Computed values

pristine (110) facet of rutile-type TiO₂, Mo atom (in ClMoO2; bonded to 2 O and Cl, and to O of the surface) of reacted MoO2Cl2 (split into ClMoO2 (on O and Ti) and Cl (on Ti)), surface coverage 0.87 nm⁻²
functional: r2SCAN on r2SCAN+rVV10 geometries
remark: other products may be lower
net Bader charge of the molybdenum atom in the ground state: 2.56 e

TiAl₃ (titanium trialuminide) (I4/mmm), Mo diffusion by exchange with a vacancy, initial configuration Mo on Al site plus V(Al), ground-state pair has Mo shifted to the Ti site
functional: r²SCAN
Bader charge of Mo in the lowest-energy configuration: -1.71 e
magnetic moment of Mo in the lowest-energy state: 0 μB
defect relaxation volume in the ground state: -3.8 Å^3
shortest Mo-Al distance in the lowest-energy state: 2.62 Å
shortest Mo-Ti distance in the lowest-energy state: 2.73 Å

Si₀.₅Ge₀.₅(100) with Si–OH and Ge–H on every dimer, alternating sides along the dimer row, Mo atom (in F6Mo; bonded to 6 F, and to Ge of the surface) of reacted MoF6 (split into F5Mo (on Ge) and F (on Si)), surface coverage 0.82 nm⁻²
functional: r2SCAN on r2SCAN+rVV10 geometries
remark: one random arrangement of the alloy; other products may be lower
net Bader charge of the molybdenum atom in the ground state: 2.60 e

Mo_i in amorphous CaMgSi₂O₆, q = 0 e, averaged over the simulation cells
functional: r²SCAN
remark: a learned potential made the glass
Bader charge on the molybdenum (Mo) atom before migration: 0.98 e
total magnetization at the starting point of the migration path: 3 μB
Mo nearest-neighbor distance before migration: 2.00 Å
strain energy of the amorphous host at the initial state of the hop: 5.28 eV

bare Mo(110) slab, surface Mo atom (bonded to 10 Mo, and to O of the adsorbate; 0.1 Å above the adsorbate-free surface's top heavy atom; one of 2 alike) beside intact adsorbed (3-aminopropyl)triethoxysilane, surface coverage 0.65 nm⁻²
functional: r2SCAN on r2SCAN+rVV10 geometries
net Bader charge of the molybdenum atom in the ground state: 0.17 e
net Bader charge of the core-ionized molybdenum atom, core-hole charge included: -0.27 e

W (Pm-3n), Mo migration by the vacancy mechanism, on W's site, paired with a vacancy of W
functional: r²SCAN
Bader charge of Mo in the lowest-energy configuration: 0.36 e
magnetic moment of Mo in the lowest-energy state: 0 μB
defect relaxation volume in the ground state: -6.6 Å^3
shortest Mo-W distance in the lowest-energy state: 2.57 Å

RhAl (rhodium aluminide) (Pm-3m), Mo diffusion by exchange with a vacancy, on the Rh sublattice, in a pair with one Rh vacancy
functional: r²SCAN
Bader charge of Mo in the lowest-energy configuration: -2.09 e
magnetic moment of Mo in the lowest-energy state: 0 μB
defect relaxation volume in the ground state: -0.7 Å^3
shortest Mo-Al distance in the lowest-energy state: 2.57 Å
shortest Mo-Rh distance in the lowest-energy state: 3.02 Å

additional Mo atom in F-doped silica glass (SiOF) with 7% F, q = 0 e, averaged over the simulation cells
functional: r²SCAN
remark: the glass is a bond-switching model
Bader charge of Mo at the transition state of migration: 0.58 e
deformation energy of the glass at the diffusion transition state: 2.17 eV